First-principles data

At the HSE06+D3 level, ZnAlPSe (R3m) shows a mean atomic volume of 20.9 Å3/atom.